First-principles data

compound, space group, system, method, formation energy [eV per atom]
MgCdZn2O4, #156, 1 + 1 superlattice, PBEsol, -1.65
LaYSc2O6, #187, 2 + 2 superlattice, MACE-MPA-0 (machine-learned potential), -3.65